When LaNi2Al3 in Cmcm is calculated with r2SCAN meta-GGA, the mean interband ε″ (800–2500 nm) is 34.